Simulation summary

- amorphous Si₄₀C₄₄H₆₀ (SiC:H, [H] = 42 at.%), reaction Si-C + H2 → Si-H + H-C of one molecule with one Si-C bond, at one 1.88 Å bond picked as typical, with the attacked Si bonded to 4 C, and the leaving C to 2 H and 2 Si at angles of 107°, 108° and 111° to the bond: PBE0-D3(BJ) on r2SCAN+rVV10 geometries (remark: barely checked against measurements; the glass is a bond-switching model; other bonds change too; probably about 0.2 eV too low, to judge by coupled cluster on molecules) transition-state energy relative to the gas-phase molecule and pristine glass 2.69 eV, barrier height from the molecule's lowest-energy configuration adjacent to the bond 2.81 eV
- clean W(110), reaction C4H7O* + H2O → butanal + OH* at a full inhibitor layer of butanal (bound by butanal → C4H7O* + ½ H2; 4.0 per nm²), 1.48 nm² cell: r2SCAN+rVV10 ΔZPE‡ relative to the separated reactants 0.05 eV
- antipolar orthorhombic (Pbca) Hf0.5Zr0.5O2 with Lu on 12.5% of the cation sites and compensating vacancies on 3.12% of the O sites, stress-free, one quasi-random Hf14Zr14Lu4O62 cell: r2SCAN+rVV10 mean qB(Lu) 2.22 e, mean qB(Hf) 2.72 e, mean qB(Zr) 2.68 e, mean qB(O) -1.36 e
- elementary step CH₃NC(CH₃)NCH* + * → CH₃NC(CH₃)NC* + H* on Ru(10-15): optB88-vdW//rev-vdW-DF2 (remark: the same calculation in rev-vdW-DF2 missed its lab check) activation barrier relative to the adsorbed reactant 0.49 eV
- undoped tetragonal HfO₂ (P42/nmc) with charge-uncompensated vacancies on 3.12% of O sites, stress-free, Hf32O62 cell: LDA (remark: the same calculation in r2SCAN+rVV10 missed its lab check; functionals disagree widely) mean strain-clamped static permittivity, electronic plus ionic 59.1, lowest principal static κ at fixed strain 18.8, intermediate principal value of the clamped static dielectric tensor 69.7, highest principal static relative permittivity at constant strain 88.8
- the aqueous conversion of [Zr(CO3)(OH)2(H2O)3] (pentagonal bipyramidal, singlet, ligand bound by 2 O) to [Zr(HCO3)(OH)3(H2O)2] (octahedral, singlet, ligand bound by 1 O, protonated at O), balanced by liquid water; ligand, in any protonation state: carbonate: ωB97M-V/SMD//B3LYP-D4 with 12 explicit outer waters and a learned potential's vibrations (remark: not checked against measurements; unsure by about 10 kJ/mol) ΔG°(25 °C) 43.0 kJ mol⁻¹
- reaction TiCl₃I(g) + e⁻ → TiCl₂I⁺(g) + Cl⁻(g) + e⁻: ωB97M-V//ωB97X-D3(BJ) (remark: not checked against measurements) minimum energy thermochemically required for the reaction at 0 K 8.99 eV
- amorphous Al2O3 with 7.2 OH per nm², reaction Mo(CO)6 → Mo(CO)5* + CO at a full inhibitor layer of acetylacetone (enol) (bound by Hacac + OH* → C5H7O2* + H2O; 3.6 per nm²), less one molecule per cell,, 1.11 nm² cell, gas at 10 Pa: transition-state theory on optB88-vdW//r2SCAN+rVV10 (remark: not checked against measurements; one patch of a glass that a learned potential made; the slab has a lower form; with estimated vibrations) log10(r_net / s⁻¹) per site at 150 °C, competing reactions neglected -12.1, log10(r_net / s⁻¹) per site at 250 °C, competing reactions neglected -9.6, log10(r_net / s⁻¹) per site at 350 °C, competing reactions neglected -7.9